Calculated properties

low-density a-InGaZnO4 model with ρ = 4.75 g·cm⁻³, O atom (bonded to 1 Ga and 2 Zn; 3.61 Å from the defect) at an O vacancy holding one H (charge +1; as H on metal; the missing O was bonded to 1 In and 2 Ga; nearest metals In at 2.0 Å, Ga at 2.7 Å, Ga at 2.9 Å, Zn at 3.2 Å and Zn at 3.3 Å) | HSE06 on r2SCAN geometries (remark: such values missed their lab check; a learned potential made the glass; includes a lasting rearrangement of the glass) | ¹⁷O quadrupole coupling constant (C_Q): 5.38 MHz